According to HSE06-D3(BJ)//r2SCAN+rVV10, the reaction O-Ge(OMe)3* + Sb(SiMe3)3 → O-Ge(OMe)2(Sb(SiMe3)2)* + SiMe3(OMe) (ligand swap with a co-reactant; following O-H* + Ge(OMe)4 → O-Ge(OMe)3* + MeOH; the grafted Ge is bonded to one O of the surface) on α-cristobalite SiO2(101) with 4.9 single silanols per nm² (1.63 nm² cell) (remark: not checked against measurements) has an activation barrier from the adsorbed state of 0.91 eV, a ΔE_TS with reactants at infinite separation as reference of 0.01 eV, an activation energy of the reverse reaction starting from the adsorbed products of 1.85 eV and an overall barrier height, largest energy difference between any state and a later, higher one, counting desorption of 0.91 eV.
At the RPBE//r2SCAN+rVV10 level, the reaction N-H* + AlH3(NEtMe2) → N-AlH2(NEtMe2)* + H2 (first ligand exchange) on β-Si3N4(0001) with 6.0 NH2 and 6.0 NH per nm² (1.50 nm² cell) (remark: r2SCAN+rVV10 missed its lab check on barriers) shows an E_a (from the adsorbed state) of 1.29 eV, a saddle-point energy relative to the reactant asymptote of 1.28 eV and an E_a,rev (from adsorbed products) of 1.08 eV.
According to r2SCAN+rVV10, the reaction SnH4(g) → SnH3* + H* (dissociative adsorption) at the two atoms of one dimer (bare Ge and bare Ge) on clean Ge(001)-(2×1) (2.56 nm² cell) (remark: this method missed its lab check on barriers; a barrierless path may exist) has an activation barrier from the adsorbed state of 0.16 eV, a ΔE_TS with reactants at infinite separation as reference of -0.38 eV and a reverse reaction barrier of 1.53 eV.
According to RPBE//r2SCAN+rVV10, the reaction O-H* + (O)2InMe* → (O)3In* + CH4 (later ligand exchange; following O-H* + InMe3 → O-InMe2* + CH4 and then O-H* + O-InMe2* → (O)2InMe* + CH4; the grafted In is bonded to two O and one OH of the surface) on hydroxylated α-Al₂O₃(0001) with 15.3 bridging OH per nm² (1.37 nm² cell) (remark: r2SCAN+rVV10 missed its lab check on barriers) has an E_act, referenced to the start of the path of 2.21 eV and an E_a,rev (from adsorbed products) of 0.90 eV.
According to rev-vdW-DF2//r2SCAN+rVV10, the reaction AlMe2* → AlMe* + Me* (further dissociation; following AlMe3 → AlMe2* + Me*; the grafted Al is bonded to two Si of the surface) on clean Si(100) p(2×2) with buckled dimers (1.18 nm² cell) (remark: not checked against measurements) has an energy barrier of 0.52 eV and a reverse barrier height of 1.25 eV.